{"compound": "wet-etch step in which H3PO4 in water breaks the Si-O bond of the SiO2 cluster model Si(OSiH3)2(OH)-OH", "system": "microsolvated by 3 extra waters, 1 mol/L etchant, associative route", "method": "ωB97M-V/C-PCM//B3LYP-D4", "remark": "this method missed its lab check", "Gibbs energy of the reactant complex relative to the separated reactants (25 °C) [kJ/mol]": 13.4, "Gibbs energy of the first transition state relative to the separated reactants (Si-O forms, 25 °C) [kJ/mol]": 44.0, "Gibbs energy of the first intermediate relative to the separated reactants (adduct, 25 °C) [kJ/mol]": 38.3, "Gibbs energy of the second intermediate relative to the separated reactants (adduct, 25 °C) [kJ/mol]": 59.9, "Gibbs energy of the third transition state relative to the separated reactants (Si-O breaks, 25 °C) [kJ/mol]": 58.8, "Gibbs energy of the product complex relative to the separated reactants (25 °C) [kJ/mol]": 24.3}
{"compound": "Si–H bond cleavage in Si(SiH3)F2-H (Si cluster model) by H2O in aqueous solution", "system": "pure water, 3 explicit water molecules added, via the associative pathway", "method": "ωB97M-V/SMD//B3LYP-D4", "remark": "this method missed its lab check", "Gibbs energy of the reactant complex relative to the separated reactants (25 °C) [kJ/mol]": 17.8, "Gibbs energy of the first transition state relative to the separated reactants (Si-O forms and 2 H transfers, 25 °C) [kJ/mol]": 47.7, "Gibbs energy of the intermediate relative to the separated reactants (adduct, 25 °C) [kJ/mol]": 24.9, "Gibbs energy of the second transition state relative to the separated reactants (Si-H breaks and H transfer, 25 °C) [kJ/mol]": 64.4, "Gibbs energy of the product complex relative to the separated reactants (25 °C) [kJ/mol]": -81.0}
{"compound": "the aqueous oxidation of the Si-Ge bond of SiH(GeH3)(SiH3)-GeH3 (a cluster model of SiGe) by H2O2", "system": "3 further explicit waters, etchant at 1 mol/L, multistep oxidation", "method": "PBE0-D3(BJ)/SMD//B3LYP-D4", "remark": "this method missed its lab check", "Gibbs energy of the reactant complex relative to the separated reactants (25 °C) [kJ/mol]": 28.6, "Gibbs energy of the intermediate relative to the separated reactants (adduct, 25 °C) [kJ/mol]": 101.9, "Gibbs energy of the second transition state relative to the separated reactants (Ge-O forms, Si-Ge breaks, O-O breaks and 2 H transfers, 25 °C) [kJ/mol]": 123.6, "Gibbs energy of the product complex relative to the separated reactants (25 °C) [kJ/mol]": -365.3}
{"compound": "aqueous cleavage of the Si-O bond of Si(CH3)3-OSi(OH)3 (a cluster model of a silylated oxide or low-k film) by water (helped by ethylenediamine)", "system": "microsolvated by 3 extra waters, 1 mol/L etchant, associative route", "method": "r2SCAN-D4/SMD//B3LYP-D4", "remark": "this method missed its lab check", "Gibbs energy of the reactant complex relative to the separated reactants (25 °C) [kJ/mol]": -7.6, "Gibbs energy of the first transition state relative to the separated reactants (Si-O forms, 25 °C) [kJ/mol]": 83.8, "Gibbs energy of the intermediate relative to the separated reactants (adduct, 25 °C) [kJ/mol]": 73.7, "Gibbs energy of the second transition state relative to the separated reactants (Si-O breaks, 25 °C) [kJ/mol]": 75.1, "Gibbs energy of the product complex relative to the separated reactants (25 °C) [kJ/mol]": 6.0}
{"compound": "hydrolytic scission of the Si–N linkage of Si(NHSiH3)2(OH)-NHSiH3, a molecular model of silicon nitride, facilitated by F⁻ in aqueous medium", "system": "microsolvated by 3 extra waters, 1 mol/L etchant, associative route", "method": "ωB97M-V/C-PCM//B3LYP-D4", "remark": "this method missed its lab check", "Gibbs energy of the reactant complex relative to the separated reactants (25 °C) [kJ/mol]": 12.5, "Gibbs energy of the first transition state relative to the separated reactants (Si-O forms and H transfer, 25 °C) [kJ/mol]": 86.9, "Gibbs energy of the first intermediate relative to the separated reactants (adduct, 25 °C) [kJ/mol]": 69.8, "Gibbs energy of the second transition state relative to the separated reactants (2 H transfers, 25 °C) [kJ/mol]": 93.2, "Gibbs energy of the second intermediate relative to the separated reactants (adduct, 25 °C) [kJ/mol]": 49.6, "Gibbs energy of the third transition state relative to the separated reactants (Si-N breaks, 25 °C) [kJ/mol]": 46.1}
{"compound": "aqueous cleavage of the Si-O bond of Si(CH2Cl)(OH)2-OSiH3 (a cluster model of a low-k film or a silane's monolayer) by H3PO4", "system": "microsolvated by 3 extra waters, 1 mol/L etchant, associative route", "method": "LC-ωPBE-D3(BJ)/SMD//B3LYP-D4", "remark": "this method missed its lab check", "Gibbs energy of the reactant complex relative to the separated reactants (25 °C) [kJ/mol]": 20.6, "Gibbs energy of the first transition state relative to the separated reactants (Si-O forms, 25 °C) [kJ/mol]": 58.5, "Gibbs energy of the intermediate relative to the separated reactants (adduct, 25 °C) [kJ/mol]": 51.9, "Gibbs energy of the second transition state relative to the separated reactants (Si-O breaks and H transfer, 25 °C) [kJ/mol]": 76.4, "Gibbs energy of the product complex relative to the separated reactants (25 °C) [kJ/mol]": 26.1}
{"compound": "Si–Si bond rupture in aqueous medium with F⁻ as the etching species (silicon represented by the cluster SiH(OH)2–SiH3)", "system": "microsolvated by 3 extra waters, 1 mol/L etchant, associative route", "method": "LC-ωPBE-D3(BJ)/SMD//B3LYP-D4", "remark": "this method missed its lab check", "Gibbs energy of the reactant complex relative to the separated reactants (25 °C) [kJ/mol]": 19.5, "Gibbs energy of the first transition state relative to the separated reactants (Si-F forms, 25 °C) [kJ/mol]": 44.4, "Gibbs energy of the intermediate relative to the separated reactants (adduct, 25 °C) [kJ/mol]": 36.3, "Gibbs energy of the second transition state relative to the separated reactants (Si-Si breaks and H transfer, 25 °C) [kJ/mol]": 68.0, "Gibbs energy of the product complex relative to the separated reactants (25 °C) [kJ/mol]": -72.3}
{"compound": "the aqueous cleavage of the Si-O bond of Si(OH)F2-OSiH3 (a cluster model of SiO2) by water", "system": "3 further explicit waters, in pure water, associative path", "method": "ωB97M-V/C-PCM//B3LYP-D4", "remark": "this method missed its lab check", "Gibbs energy of the reactant complex relative to the separated reactants (25 °C) [kJ/mol]": 14.3, "Gibbs energy of the first transition state relative to the separated reactants (Si-O forms, 25 °C) [kJ/mol]": 28.8, "Gibbs energy of the first intermediate relative to the separated reactants (adduct, 25 °C) [kJ/mol]": 20.6, "Gibbs energy of the second intermediate relative to the separated reactants (adduct, 25 °C) [kJ/mol]": 42.3, "Gibbs energy of the third transition state relative to the separated reactants (H transfer, 25 °C) [kJ/mol]": 42.2, "Gibbs energy of the third intermediate relative to the separated reactants (adduct, 25 °C) [kJ/mol]": 40.2}
{"compound": "the aqueous cleavage of the Si-O bond of Si(OSiH3)F2-OSiH3 (a cluster model of SiO2) by H2O2 (keeping its O-O bond)", "system": "3 further explicit waters, etchant at 1 mol/L, associative path", "method": "ωB97M-V/C-PCM//B3LYP-D4", "remark": "this method missed its lab check", "Gibbs energy of the reactant complex relative to the separated reactants (25 °C) [kJ/mol]": 30.3, "Gibbs energy of the intermediate relative to the separated reactants (adduct, 25 °C) [kJ/mol]": 65.6, "Gibbs energy of the second transition state relative to the separated reactants (Si-O breaks and H transfer, 25 °C) [kJ/mol]": 75.5, "Gibbs energy of the product complex relative to the separated reactants (25 °C) [kJ/mol]": 62.5}
{"compound": "the aqueous cleavage of the Al-O bond of [Al(H2O)5-OH2]³⁺ by water", "system": "3 further explicit waters, in pure water, water exchange", "method": "ωB97M-V/C-PCM//B3LYP-D4", "remark": "this method missed its lab check; continuum solvation is poor at so high a charge", "Gibbs energy of the reactant complex relative to the separated reactants (25 °C) [kJ/mol]": -46.5, "Gibbs energy of the transition state relative to the separated reactants (Al-O breaks, 25 °C) [kJ/mol]": 8.4, "Gibbs energy of the product complex relative to the separated reactants (25 °C) [kJ/mol]": -49.2}
{"compound": "aqueous Ge(OH)3-OGe(OH)3 + H2PO4⁻ reaction (Ge–O cleavage, GeO2 cluster model)", "system": "microsolvated by 3 extra waters, 1 mol/L etchant, associative route", "method": "r2SCAN-D4/SMD//B3LYP-D4", "remark": "this method missed its lab check", "Gibbs energy of the reactant complex relative to the separated reactants (25 °C) [kJ/mol]": -26.7, "Gibbs energy of the first transition state relative to the separated reactants (Ge-O forms, 25 °C) [kJ/mol]": -3.7, "Gibbs energy of the first intermediate relative to the separated reactants (adduct, 25 °C) [kJ/mol]": -20.6, "Gibbs energy of the second transition state relative to the separated reactants (H transfer, 25 °C) [kJ/mol]": 6.3, "Gibbs energy of the second intermediate relative to the separated reactants (adduct, 25 °C) [kJ/mol]": 7.5, "Gibbs energy of the product complex relative to the separated reactants (25 °C) [kJ/mol]": -14.1}
{"compound": "cleavage of the Si–H bond in the SiH(GeH3)F–H cluster model of SiGe by HF2⁻ in aqueous solution", "system": "microsolvated by 3 extra waters, 1 mol/L etchant, associative route", "method": "ωB97M-V/SMD//B3LYP-D4", "remark": "this method missed its lab check", "Gibbs energy of the reactant complex relative to the separated reactants (25 °C) [kJ/mol]": 27.9, "Gibbs energy of the intermediate relative to the separated reactants (adduct, 25 °C) [kJ/mol]": 7.1, "Gibbs energy of the second transition state relative to the separated reactants (Si-H breaks and H transfer, 25 °C) [kJ/mol]": 57.5, "Gibbs energy of the product complex relative to the separated reactants (25 °C) [kJ/mol]": -98.9}
{"compound": "H2PO4⁻-assisted hydrolysis of the Si–O bond in SiF3-OSi(OH)3 (SiO2 cluster model) in aqueous solution", "system": "microsolvated by 3 extra waters, 1 mol/L etchant, associative route", "method": "ωB97M-V/C-PCM//B3LYP-D4", "remark": "this method missed its lab check", "Gibbs energy of the reactant complex relative to the separated reactants (25 °C) [kJ/mol]": -3.6, "Gibbs energy of the first intermediate relative to the separated reactants (adduct, 25 °C) [kJ/mol]": -11.5, "Gibbs energy of the second intermediate relative to the separated reactants (adduct, 25 °C) [kJ/mol]": -32.2, "Gibbs energy of the third intermediate relative to the separated reactants (adduct, 25 °C) [kJ/mol]": 22.9, "Gibbs energy of the fourth transition state relative to the separated reactants (Si-O breaks, 25 °C) [kJ/mol]": 24.0, "Gibbs energy of the product complex relative to the separated reactants (25 °C) [kJ/mol]": 6.4}
{"compound": "reaction of Si(NH2)2(OH)-NHSiH3 (Si3N4 cluster model) with two HF in water to break the Si–N bond", "system": "explicit solvation by 3 extra waters, 1 molar etchant in preassociated form, associative channel", "method": "ωB97M-V/C-PCM//B3LYP-D4", "remark": "this method missed its lab check", "Gibbs energy of the reactant complex relative to the separated reactants (25 °C) [kJ/mol]": -12.2, "Gibbs energy of the first transition state relative to the separated reactants (Si-F forms, 25 °C) [kJ/mol]": 9.3, "Gibbs energy of the first intermediate relative to the separated reactants (adduct, 25 °C) [kJ/mol]": -38.4, "Gibbs energy of the second transition state relative to the separated reactants (3 H transfers, 25 °C) [kJ/mol]": -20.8, "Gibbs energy of the second intermediate relative to the separated reactants (adduct, 25 °C) [kJ/mol]": -65.2, "Gibbs energy of the third transition state relative to the separated reactants (Si-F forms, 25 °C) [kJ/mol]": -35.8}
{"compound": "HF attack on a Ge(OH)3-OSiH3 cluster representing oxidized SiGe with Ge–O bond rupture in aqueous medium", "system": "microsolvated by 3 extra waters, 1 mol/L etchant, associative route", "method": "ωB97M-V/C-PCM//B3LYP-D4", "remark": "this method missed its lab check", "Gibbs energy of the reactant complex relative to the separated reactants (25 °C) [kJ/mol]": 28.0, "Gibbs energy of the first transition state relative to the separated reactants (Ge-F forms and 2 H transfers, 25 °C) [kJ/mol]": 38.4, "Gibbs energy of the first intermediate relative to the separated reactants (adduct, 25 °C) [kJ/mol]": 19.3, "Gibbs energy of the second intermediate relative to the separated reactants (adduct, 25 °C) [kJ/mol]": 18.4, "Gibbs energy of the third transition state relative to the separated reactants (Ge-O breaks, 25 °C) [kJ/mol]": 23.6, "Gibbs energy of the product complex relative to the separated reactants (25 °C) [kJ/mol]": 23.4}
{"compound": "the aqueous oxidation of the Si-Si bond of SiH(SiH3)2-SiH3 (a cluster model of silicon) by peracetic acid", "system": "3 further explicit waters, etchant at 1 mol/L, one-step oxidation", "method": "LC-ωPBE-D3(BJ)/SMD//B3LYP-D4", "remark": "this method missed its lab check", "Gibbs energy of the reactant complex relative to the separated reactants (25 °C) [kJ/mol]": 18.3, "Gibbs energy of the transition state relative to the separated reactants (2 Si-O bonds form, Si-Si breaks, O-O breaks and 2 H transfers, 25 °C) [kJ/mol]": 125.2, "Gibbs energy of the product complex relative to the separated reactants (25 °C) [kJ/mol]": -447.2}
{"compound": "aqueous oxidation of the Si-Si bond of SiH3-SiH3 (a cluster model of silicon) by peracetic acid with HF", "system": "concerted oxidation pathway, 3 extra explicit waters, 1 mol L⁻¹ pre-associated etchant", "method": "r2SCAN-D4/SMD//B3LYP-D4", "remark": "this method missed its lab check", "Gibbs energy of the reactant complex relative to the separated reactants (25 °C) [kJ/mol]": 26.3, "Gibbs energy of the transition state relative to the separated reactants (2 Si-O bonds form, Si-Si breaks, O-O breaks and 4 H transfers, 25 °C) [kJ/mol]": 79.4, "Gibbs energy of the product complex relative to the separated reactants (25 °C) [kJ/mol]": -463.6}
{"compound": "the aqueous cleavage of the Si-H bond of Si(GeH3)(SiH3)(OH)-H (a cluster model of SiGe) by HF2⁻", "system": "3 further explicit waters, etchant at 1 mol/L, associative path", "method": "r2SCAN-D4/SMD//B3LYP-D4", "remark": "this method missed its lab check", "Gibbs energy of the reactant complex relative to the separated reactants (25 °C) [kJ/mol]": 14.2, "Gibbs energy of the first transition state relative to the separated reactants (Si-F forms, 25 °C) [kJ/mol]": 42.8, "Gibbs energy of the intermediate relative to the separated reactants (adduct, 25 °C) [kJ/mol]": 34.4, "Gibbs energy of the second transition state relative to the separated reactants (Si-H breaks and H transfer, 25 °C) [kJ/mol]": 37.4, "Gibbs energy of the product complex relative to the separated reactants (25 °C) [kJ/mol]": -68.8}
{"compound": "aqueous reaction of the HF2⁻ ion with B(OH)2-OSi(OH)3 (a model cluster for borosilicate glass) that breaks the B–O bond", "system": "microsolvated by 3 extra waters, 1 mol/L etchant, associative route", "method": "PBE0-D3(BJ)/SMD//B3LYP-D4", "remark": "this method missed its lab check", "Gibbs energy of the reactant complex relative to the separated reactants (25 °C) [kJ/mol]": -2.3, "Gibbs energy of the first transition state relative to the separated reactants (B-F forms and H transfer, 25 °C) [kJ/mol]": 38.0, "Gibbs energy of the first intermediate relative to the separated reactants (adduct, 25 °C) [kJ/mol]": 6.5, "Gibbs energy of the second transition state relative to the separated reactants (H transfer, 25 °C) [kJ/mol]": 14.1, "Gibbs energy of the second intermediate relative to the separated reactants (adduct, 25 °C) [kJ/mol]": 4.9, "Gibbs energy of the third transition state relative to the separated reactants (B-O breaks and H transfer, 25 °C) [kJ/mol]": 35.3}
{"compound": "oxidation of the Si–Si bond in the silicon cluster model SiH2(OH)–SiH(SiH3)2 by aqueous peracetic acid", "system": "1 M etchant, +3 explicit H2O, multi-step oxidation", "method": "ωB97M-V/C-PCM//B3LYP-D4", "remark": "this method missed its lab check", "Gibbs energy of the reactant complex relative to the separated reactants (25 °C) [kJ/mol]": 31.0, "Gibbs energy of the first intermediate relative to the separated reactants (adduct, 25 °C) [kJ/mol]": 78.1, "Gibbs energy of the second intermediate relative to the separated reactants (adduct, 25 °C) [kJ/mol]": 40.7, "Gibbs energy of the third transition state relative to the separated reactants (Si-O forms, Si-Si breaks, O-O breaks and 2 H transfers, 25 °C) [kJ/mol]": 89.3, "Gibbs energy of the product complex relative to the separated reactants (25 °C) [kJ/mol]": -493.5}
{"compound": "aqueous cleavage of the Si-O bond of Si(CH3)(OH)2-OSiH3 (a cluster model of a low-k organosilicate) by HF with acetic acid", "system": "explicit solvation by 3 extra waters, 1 molar etchant in preassociated form, associative channel", "method": "PBE0-D3(BJ)/SMD//B3LYP-D4", "remark": "this method missed its lab check", "Gibbs energy of the reactant complex relative to the separated reactants (25 °C) [kJ/mol]": 10.6, "Gibbs energy of the first transition state relative to the separated reactants (Si-F forms, 25 °C) [kJ/mol]": 59.0, "Gibbs energy of the first intermediate relative to the separated reactants (adduct, 25 °C) [kJ/mol]": 51.3, "Gibbs energy of the second intermediate relative to the separated reactants (adduct, 25 °C) [kJ/mol]": 34.6, "Gibbs energy of the third transition state relative to the separated reactants (Si-O breaks and 2 H transfers, 25 °C) [kJ/mol]": 52.3, "Gibbs energy of the product complex relative to the separated reactants (25 °C) [kJ/mol]": 5.2}
{"compound": "the aqueous oxidation of the Si-Si bond of SiH(OH)-Si on an edge of a ten-atom cage cut from silicon and capped with H, as on a (100) face (a cluster model of silicon) by peracetic acid", "system": "3 further explicit waters, etchant at 1 mol/L, multistep oxidation", "method": "ωB97M-V/SMD//B3LYP-D4", "remark": "this method missed its lab check", "Gibbs energy of the reactant complex relative to the separated reactants (25 °C) [kJ/mol]": 15.3, "Gibbs energy of the first transition state relative to the separated reactants (Si-O forms and 3 H transfers, 25 °C) [kJ/mol]": 73.3, "Gibbs energy of the intermediate relative to the separated reactants (adduct, 25 °C) [kJ/mol]": 34.2, "Gibbs energy of the second transition state relative to the separated reactants (2 Si-O bonds form, Si-Si breaks and O-O breaks, 25 °C) [kJ/mol]": 78.5, "Gibbs energy of the product complex relative to the separated reactants (25 °C) [kJ/mol]": -490.7}
{"compound": "splitting of the silicon–oxygen bond of SiF3-OGe(OH)3, a cluster mimicking the oxide formed from SiGe, by a water molecule in aqueous solution", "system": "pure water, 3 explicit water molecules added, via the associative pathway", "method": "r2SCAN-D4/SMD//B3LYP-D4", "remark": "this method missed its lab check", "Gibbs energy of the reactant complex relative to the separated reactants (25 °C) [kJ/mol]": 2.5, "Gibbs energy of the first transition state relative to the separated reactants (Si-O forms, 25 °C) [kJ/mol]": 16.3, "Gibbs energy of the first intermediate relative to the separated reactants (adduct, 25 °C) [kJ/mol]": 4.3, "Gibbs energy of the second transition state relative to the separated reactants (H transfer, 25 °C) [kJ/mol]": 5.3, "Gibbs energy of the second intermediate relative to the separated reactants (adduct, 25 °C) [kJ/mol]": -6.6, "Gibbs energy of the third transition state relative to the separated reactants (H transfer, 25 °C) [kJ/mol]": 6.9}
{"compound": "the aqueous cleavage of the Si-Br bond of Si(SiH3)3-Br (a cluster model of silicon after a halogen's etch) by HF", "system": "3 further explicit waters, etchant at 1 mol/L, associative path", "method": "DLPNO-CCSD(T)/CBS//B3LYP-D4 plus ωB97M-V/SMD solvation", "remark": "this method missed its lab check", "Gibbs energy of the reactant complex relative to the separated reactants (25 °C) [kJ/mol]": 35.3, "Gibbs energy of the first transition state relative to the separated reactants (Si-F forms and 2 H transfers, 25 °C) [kJ/mol]": 44.7, "Gibbs energy of the intermediate relative to the separated reactants (adduct, 25 °C) [kJ/mol]": 12.5, "Gibbs energy of the product complex relative to the separated reactants (25 °C) [kJ/mol]": 4.4}
{"compound": "H2O2-mediated Al–O bond scission in the Al2O3 model cluster AlF2(H2O)-OAl(OH)2(H2O) in water without cleavage of the etchant's O–O bond", "system": "pathway with the entering group first bound to the metal, at 1 M etchant with 3 more explicit waters", "method": "LC-ωPBE-D3(BJ)/SMD//B3LYP-D4", "remark": "this method missed its lab check; includes the metal's uptake of water; the metal may hold too few waters; forms with a further bridge, which can be much lower, were left out", "Gibbs energy of the reactant complex relative to the separated reactants (25 °C) [kJ/mol]": -9.0, "Gibbs energy of the first transition state relative to the separated reactants (Al-O forms, 25 °C) [kJ/mol]": 2.4, "Gibbs energy of the first intermediate relative to the separated reactants (with the bond whole and a new group other than water on the metal, 25 °C) [kJ/mol]": -3.4, "Gibbs energy of the second transition state relative to the separated reactants (2 H transfers, 25 °C) [kJ/mol]": 9.1, "Gibbs energy of the second intermediate relative to the separated reactants (with the bond whole and a new group other than water on the metal, 25 °C) [kJ/mol]": 7.8, "Gibbs energy of the third transition state relative to the separated reactants (Al-O breaks, 25 °C) [kJ/mol]": 43.0}
{"compound": "Si–Si bond rupture in aqueous medium with OH⁻ as the etching species (silicon represented by the cluster SiH(OH)2–SiH3)", "system": "microsolvated by 3 extra waters, 1 mol/L etchant, associative route", "method": "LC-ωPBE-D3(BJ)/SMD//B3LYP-D4", "remark": "this method missed its lab check", "Gibbs energy of the reactant complex relative to the separated reactants (25 °C) [kJ/mol]": -3.7, "Gibbs energy of the first transition state relative to the separated reactants (Si-O forms and H transfer, 25 °C) [kJ/mol]": 36.2, "Gibbs energy of the first intermediate relative to the separated reactants (adduct, 25 °C) [kJ/mol]": 11.2, "Gibbs energy of the second transition state relative to the separated reactants (Si-Si breaks, 25 °C) [kJ/mol]": 29.3, "Gibbs energy of the second intermediate relative to the separated reactants (with the bond broken and a new group on the center, 25 °C) [kJ/mol]": -5.7, "Gibbs energy of the third transition state relative to the separated reactants (H transfer, 25 °C) [kJ/mol]": -1.7}
{"compound": "wet-etch step in which HCl in water breaks the Y-O bond of the Y2O3 cluster model Y(OH)F(H2O)-OY(OH)2(H2O)", "system": "3 more waters included explicitly, 1 mol dm⁻³ etchant with its components already associated, metal first takes up the new ligand", "method": "ωB97M-V/C-PCM//B3LYP-D4", "remark": "this method missed its lab check; includes the metal's uptake of water; the metal may hold too few waters; forms with a further bridge, which can be much lower, were left out", "Gibbs energy of the reactant complex relative to the separated reactants (25 °C) [kJ/mol]": -147.2, "Gibbs energy of the first transition state relative to the separated reactants (Y-Cl forms, 25 °C) [kJ/mol]": -140.3, "Gibbs energy of the intermediate relative to the separated reactants (with the bond whole and a new group other than water on the metal, 25 °C) [kJ/mol]": -202.6, "Gibbs energy of the second transition state relative to the separated reactants (Y-O breaks, 25 °C) [kJ/mol]": -129.2, "Gibbs energy of the product complex relative to the separated reactants (25 °C) [kJ/mol]": -137.3}
{"compound": "oxidation of the Ge–Ge bond in the germanium cluster model Ge(GeH3)(OH)2–GeH3 by ClO⁻ in aqueous solution", "system": "1 M etchant, +3 explicit H2O, multi-step oxidation", "method": "ωB97M-V/C-PCM//B3LYP-D4", "remark": "this method missed its lab check", "Gibbs energy of the reactant complex relative to the separated reactants (25 °C) [kJ/mol]": 14.5, "Gibbs energy of the first transition state relative to the separated reactants (Ge-O forms, 25 °C) [kJ/mol]": 35.6, "Gibbs energy of the intermediate relative to the separated reactants (adduct, 25 °C) [kJ/mol]": 25.0, "Gibbs energy of the second transition state relative to the separated reactants (Ge-O forms, Ge-Ge breaks and O-Cl breaks, 25 °C) [kJ/mol]": 71.7, "Gibbs energy of the product complex relative to the separated reactants (25 °C) [kJ/mol]": -357.0}
{"compound": "SiGe cluster model Si(GeH3)2(OH)-H undergoing Si-H oxidation by aqueous HO2⁻", "system": "1 M etchant, +3 explicit H2O, multi-step oxidation", "method": "ωB97M-V/C-PCM//B3LYP-D4", "remark": "this method missed its lab check", "Gibbs energy of the reactant complex relative to the separated reactants (25 °C) [kJ/mol]": -21.5, "Gibbs energy of the first transition state relative to the separated reactants (Si-O forms, 25 °C) [kJ/mol]": 11.6, "Gibbs energy of the intermediate relative to the separated reactants (adduct, 25 °C) [kJ/mol]": -19.2, "Gibbs energy of the product complex relative to the separated reactants (25 °C) [kJ/mol]": -446.6}
{"compound": "aqueous oxidation of the Si-Si bond of SiH-Si under the dimer of a nine-atom cage cut from Si(100) and capped with H (a cluster model of silicon) by HO2⁻", "system": "1 M etchant, +3 explicit H2O, multi-step oxidation", "method": "ωB97M-V/C-PCM//B3LYP-D4", "remark": "this method missed its lab check", "Gibbs energy of the reactant complex relative to the separated reactants (25 °C) [kJ/mol]": 25.5, "Gibbs energy of the intermediate relative to the separated reactants (with the bond whole, 25 °C) [kJ/mol]": 1.3, "Gibbs energy of the second transition state relative to the separated reactants (Si-O forms, Si-Si breaks and O-O breaks, 25 °C) [kJ/mol]": 40.6, "Gibbs energy of the product complex relative to the separated reactants (25 °C) [kJ/mol]": -486.5}
{"compound": "Ta–O bond cleavage in TaO(OH)2-OTaO(OH)2 (Ta2O5 cluster model) by HO2⁻ in aqueous solution with the anion's O–O bond left intact", "system": "pathway with the entering group first bound to the metal, at 1 M etchant with 3 more explicit waters", "method": "ωB97M-V/SMD//B3LYP-D4", "remark": "this method missed its lab check; includes the metal's uptake of water; the metal may hold too few waters; forms with a further bridge, which can be much lower, were left out", "Gibbs energy of the reactant complex relative to the separated reactants (25 °C) [kJ/mol]": -88.3, "Gibbs energy of the first intermediate relative to the separated reactants (with the bond whole and a new group other than water on the metal, 25 °C) [kJ/mol]": -120.3, "Gibbs energy of the second intermediate relative to the separated reactants (with the bond whole and a new group other than water on the metal, 25 °C) [kJ/mol]": -112.1, "Gibbs energy of the third transition state relative to the separated reactants (Ta-O forms and 2 H transfers, 25 °C) [kJ/mol]": -105.9, "Gibbs energy of the third intermediate relative to the separated reactants (with the bond whole and a new group other than water on the metal, 25 °C) [kJ/mol]": -143.4, "Gibbs energy of the product complex relative to the separated reactants (25 °C) [kJ/mol]": -87.7}
{"compound": "aqueous reaction Y(OH)2(H2O)-OSi(OH)3 + HCl (Y–O cleavage, Y silicate cluster model)", "system": "3 more waters included explicitly, 1 mol dm⁻³ etchant with its components already associated, metal first takes up the new ligand", "method": "LC-ωPBE-D3(BJ)/SMD//B3LYP-D4", "remark": "this method missed its lab check; includes the metal's uptake of water; the metal may hold too few waters; forms with a further bridge, which can be much lower, were left out", "Gibbs energy of the reactant complex relative to the separated reactants (25 °C) [kJ/mol]": -103.7, "Gibbs energy of the first transition state relative to the separated reactants (Y-Cl forms, 25 °C) [kJ/mol]": -89.4, "Gibbs energy of the intermediate relative to the separated reactants (with the bond whole and a new group other than water on the metal, 25 °C) [kJ/mol]": -104.4, "Gibbs energy of the second transition state relative to the separated reactants (Y-O breaks, 25 °C) [kJ/mol]": -68.5, "Gibbs energy of the product complex relative to the separated reactants (25 °C) [kJ/mol]": -77.0}